DFT results

| formula | symmetry | system | theory | remark | result |
|---|---|---|---|---|---|
| the reaction MoO2F2(g) + 3 CH3CH(CH3)OH(g) → Mo(s) + 3 CH3C(CH3)O(g) + 2 H2O(g) + 2 HF(g) | - | - | CCSD(T) with measured sublimation enthalpies | - | reaction enthalpy at 298 K 0.98 eV |
| a-TiO2 with a surface OH coverage of 4.1 per nm² | - | reaction O-[C5H13O2Si]* + MoO2Cl2 → O-MoOCl2(O[C5H13O2Si])* at a full inhibitor layer of trimethoxy(propyl)silane (bound by Si(nPr)(OMe)3 + H* → SiC5H13O2* + CH4O; 2.0 per nm²), less one molecule per cell,, 1.46 nm² periodic slab model | rev-vdW-DF2//r2SCAN+rVV10 | not checked against measurements; one patch of a glass that a learned potential made; other bonds change too | final-state energy with products adsorbed, relative to reactants at infinite separation -0.58 eV |
| bare W(110) | - | Cl atom (bonded to Hf, and to W of the surface; one of 3 alike) of intact adsorbed HfCl4, coverage 0.88 per nm² | r2SCAN on r2SCAN+rVV10 geometries | - | ground-state Bader charge of Cl -0.65 e; Bader atomic charge q(Cl) in the core-hole final state, hole charge counted -0.06 e; adsorbate's uptake of Bader electrons in response to core ionisation (overstates the charge transfer) 0.59; spread of the Cl 2p3/2 initial-state shifts across like atoms (highest minus lowest) 0.27 eV |
| Gd-doped wurtzite AlN with Gd on 16.7% of cation sites | - | (0001) film, biaxial strain ε = +1%, one quasi-random cation arrangement in an Al40Gd8N48 cell | r²SCAN | not checked against measurements | ε_⊥^S (static, E ⊥ c) 9.58; static relative permittivity ε_r along c at constant strain 11.73 |
| gaseous WF4 | - | - | r2SCAN-D4//PBE0-D3(BJ) | - | S–T gap (positive when the singlet is lower) 46.2 kJ/mol |
| Si(100)(2×1)-H, one H atop each dimer atom | - | etch step F2(g) → F (on a further Si and a further Si) + F (on its neighbour Si), with the surface's Si-Si parted (the first reaction of F2 near the Ge-Si dimer bond of (*Si)2(*SiH)GeH; Ge in place of the reacting Si atom), in-plane supercell area: 1.18 nm2 | r2SCAN+rVV10 | this method missed its lab check on barriers; another bond may react more easily; no saddle was found | activation energy from the initial state 0.00 eV |
| Re adatom on free-standing 1H-MoS2 monolayer with a θ = 21.8° 5-7 tilt GB featuring Mo-Mo bonds | - | - | HSE06+rVV10 on r2SCAN+rVV10 geometries | the same calculation in r2SCAN+rVV10 missed its lab check | most favorable site energy, adatom on the perfect sheet as reference -4.93 eV |
| amorphous HfO2 film surface carrying 6.7 fluorine atoms per nm² | - | reaction Hf* + 4 F* + SiI4(g) → Hf vacancy + HfF3I(g) + SiFI3(g) at a top Hf atom (originally bonded to 5 F and 1 O), in-plane supercell area: 1.19 nm2 | RPBE//r2SCAN+rVV10 | r2SCAN+rVV10 missed its lab check on which materials etch; one patch of a glass that a learned potential made; the surface is metastable, as it has a lower form | overall energy of reaction per atom etched 1.38 eV |
| TaPd2 | Immm | monocrystalline, zero surface specularity, mean over crystallographic orientations | r2SCAN + SOC + a Boltzmann size-effect model | not checked against measurements; its bulk resistivity comes from a calculation that missed its lab check | thin-film resistivity at 295 K and 5 nm thickness 33.2 micro-ohm cm; thin-film resistivity at 295 K and 10 nm thickness 26.3 micro-ohm cm; thin-film resistivity at 295 K and 20 nm thickness 22.6 micro-ohm cm; thin-film resistivity at 295 K and 50 nm thickness 20.3 micro-ohm cm |
| slab model of the orthorhombic Pca21 Hf0.5Zr0.5O2 (100) surface (free-standing, 6 cation layers) | - | polar axis c, Hf and Zr in alternate planes, 1×2 cell, bare, doped with 1 Sr for Hf and 1 O vacancy per 51 Å² cell, dopants in the outermost cation layer at the face with the lower vacuum level before doping | r2SCAN+rVV10 | not checked against measurements | E_sol vs. SrO (rock salt, consumed) and HfO2 (monoclinic, released) -0.750 eV per Sr; vacuum-level offset relative to its undoped value (high-E_vac face minus low-E_vac face, labelled prior to doping) 1.18 eV |
| peroxo species hosting self-trapped holes (charge state +2) in amorphous In-Ga-Zn-O (cation composition 1:1:2) | - | on atoms within a few Å of an O site at the top of the valence band, originally bonded to Zn at 1.93 Å, In at 2.13 Å, Zn at 2.15 Å, In at 2.45 Å | r²SCAN | a learned potential made the glass; not checked against measurements, and a related check on crystals missed; one site in one model; includes a lasting rearrangement of the glass; the holes would rather be in the valence band | (2+/0) CTL below the CBM 1.78 eV; (2+/0) CTL above the VBM -0.41 eV |
| titanium monosilicide | Pnma | V_Ti–H complex, H coordinated by 3 Ti and 4 Si | RPBE on rescaled r2SCAN geometries | not checked against measurements | E_b of interstitial H to the vacancy (no ZPE, E_b > 0 for attraction) 0.25 eV; energy released when the vacancy captures an interstitial H atom (positive if exothermic, with r²SCAN zero-point correction) 0.27 eV |
| α-quartz SiO2 | P3221 | C on O's site next to C on O's site, charge +1, spin 1/2, about C1 symmetry, nucleus: O with 2 Si at 1.57 to 1.64 Å, 2.87 Å from the atom with the most spin | HSE06 | this charge is never the stable one | spin-up minus spin-down p occupation in the atom's PAW sphere 0.030 electrons |
| unpassivated Si(100) with a p(2×2) asymmetric-dimer structure compared to a-SiO2 with 4.1 OH sites per square nanometer | - | initial uptake of BCl3 with no inhibitor, 10 Pa precursor partial pressure | transition-state theory on r2SCAN+rVV10 (no better than guessing on published processes) | this method missed its lab check on sticking probabilities; first steps on ideal surfaces, not a film's selectivity; one patch of a glass that a learned potential made; the limits are for a further step that takes 1 s or no time; the slab has a lower form; this approach missed its lab check on selectivity; uptake on bare Si may be too high | lower limit of log₁₀[r_uptake(bare Si)/r_uptake(SiO2)] at 500 °C -0.5; lower limit of log₁₀[r_uptake(bare Si)/r_uptake(SiO2)] at 600 °C -1.8; upper limit of the log10 uptake rate ratio, bare Si vs. SiO2, at 500 °C 0.9; upper limit of the log10 uptake rate ratio, bare Si vs. SiO2, at 600 °C 1.2 |
| α-Al3Y | - | - | RPBE | not checked against measurements | Fermi surface area (both spin channels included) 16.9 Å⁻²; ⟨v_F⟩ 6.63 ×10⁵ m/s; electronic density of states at the Fermi energy, N(E_F) 0.350 states/(eV atom) |
| SiBrI3 adsorbed on Si-terminated Mo3Si(110) | - | - | detailed balance with unit sticking on optB88-vdW//rev-vdW-DF2 | the same calculation in rev-vdW-DF2 missed its lab check on binding energies | log10 of the desorption rate constant in s⁻¹ at 200 °C -8.2; log10 of the desorption rate constant in s⁻¹ at 300 °C -3.8; log10 of the desorption rate constant in s⁻¹ at 400 °C -0.7 |